DFT results

rVV10 run on Nb2W2Se7Te in P1, S substituting for Se (site 3 of 7), 1 in 14 finished: energy of substitution = -0.54 eV
PBEsol run on TiCu5 in F-43m, neutral Ti antisite on the Cu site (16-fold site), 24-atom supercell, Cu-rich conditions finished: defect formation energy = 0.44 eV
PBEsol run on Ca2Zn3Al in P63/mmc finished: atomic volume = 19.4 Å^3/atom
MS-B86bl run on Sr2Rh, (111) thin film, thickness ≈ 8 Å finished: vacuum work function = 2.19 eV
r2SCAN+rVV10 run on Cu3Au-type Ni3Sn, Cr at the Sn position, 1 out of 8 (remark: doubtful) finished: energy of substitution = 1.10 eV
r2SCAN+D3(BJ) run on Ge3Si in Pmm2, (010) surface, 6.5 Å film, hydrogen-capped finished: ionisation energy = 4.60 eV
r²SCAN run on Sc6ZnTe2 in P-62m finished: N(E) within ~0.2 eV of EF = 1.062 states/eV per atom
r²SCAN run on MgAu5As in P4/mmm finished: lattice parameter a = 4.125 Å, lattice parameter c = 7.646 Å